DFT results

PBEsol against the same mixture relaxed again gives X2-Sc2SiO5 [C2/c] (compare: mixture) an energy in PBEsol above the mixture of its competing phases of 17 meV per atom.
PBEsol against the same mixture relaxed again gives inverse perovskite InNSc<sub>3</sub> (compare: mixture) an energy in PBEsol above the mixture of its competing phases of -149 meV per atom.